Calculated properties

crystal & case & functional & remark & result \\
\hline
the aqueous reaction H2SO4 + W(O)2(OH)(OW(O)2(OH)) → W(O)2(OH)(OS(O)2(OH)) + W(O)2(OH)2 & undissociated molecules at 1 mol/L in pure water, no explicit solvent & LC-ωPBE-D3(BJ)/SMD//B3LYP-D4 & checked against only a few measurements & ΔG_rxn at 25 °C 26.7 kJ mol⁻¹ \\
InF3(01-12) facet & reaction In(NMe2)2* + F* + Ga(NMe2)3(g) → In(NMe2)3* + GaF(NMe2)2(g) at a top In atom (originally bonded to 6 F), 1.17 nm² supercell & RPBE//r2SCAN+rVV10 & not checked against measurements; a state may be metastable & ligand-uptake reaction energy 0.01 eV \\
solid Al(C7H13N2)(Me)2 (C7H13N2 has SMILES CN=C(C)C=C(C)[N-]C) & molecular crystal, space group Pmmn, 2 formula units per primitive cell & r2SCAN-D4//rev-vdW-DF2 & the same calculation in rev-vdW-DF2 missed its lab check on differences between like compounds; melting and decomposition are ignored; this method overstates metal-organics' vapor pressures, on average over tenfold & log10(p_vap/Pa) at 25 °C -0.2; log10(p_vap/Pa) at 50 °C 1.1; log10(p_vap/Pa) at 100 °C 3.1; log10(p_vap/Pa) at 150 °C 4.6; temperature at which the vapour pressure of the solid reaches 1 Torr 348 K \\
OH-terminated amorphous Al2O3 (7.2 OH nm⁻²) & surface O atom (bonded to O and 2 Al; 1.9 Å below the adsorbate-free surface's top heavy atom) beside reacted XeF2 (split into Xe (with no bond to the surface) and 2 × F (on Al)), surface concentration Γ = 0.90 nm⁻² & PBEsol ΔSCF on r2SCAN+rVV10 geometries & its lab check passed, but had no case like this; one small patch, and a learned potential made the glass; the surface is metastable, as it has a lower form; other products may be lower; less sure, as electrons probably drifted into a level that the hole pulls down & O 1s BE (vs. E_vac of the adsorbate-free surface, one-point calibration to experiment) 538.55 eV; oxygen 1s core-electron binding energy shift (ΔCEBE) from the same level in the substrate 2.51 eV \\
dissociative ionization of gaseous CuFCl into CuCl + F⁺ + 2 e⁻ by electron impact & - & CCSD(T)//ωB97X-D3(BJ) & not checked against measurements & minimum energy thermochemically required for the reaction at 0 K 20.67 eV \\
clean RuAl(110) slab & surface Ru atom (bonded to 6 Al and 4 Ru, and to N of the adsorbate; 0.2 Å above the adsorbate-free surface's top heavy atom) beside intact adsorbed HNMe2, surface concentration Γ = 1.00 nm⁻² & r2SCAN+rVV10 & - & shortest Ru-Al bond distance 2.58 Å; distance from Ru to its farthest bonded Al neighbor 2.67 Å; minimum bond distance r_min(Ru–Ru) 3.00 Å; largest bond length d(Ru–Ru) 3.08 Å; ruthenium–nitrogen bond distance to the adsorbate 2.25 Å \\
bare (010) surface of NiSi (space group Pnma, b < a and b < c) & C atom (bonded to H, N and C, and to Si of the surface) of intact adsorbed pyridine, surface concentration Γ = 0.89 nm⁻² & r2SCAN ΔSCF on r2SCAN+rVV10 geometries & its lab check passed, but had no case like this; the thin slab distorts; the surface is metastable, as it has a lower form & C 1s binding energy (referenced to the Fermi level, calibrated to one measured line) 285.24 eV \\
isolated slab with 7 metal-atom layers built from bulk P21/c HfO2 in the (101) orientation & before adsorption & one-shot HSE06 on r2SCAN+rVV10 orbitals and geometries & not checked against measurements; the k-mesh can miss a band edge & mean electron affinity χ of the two faces, referenced to the bulk conduction band minimum 1.33 eV \\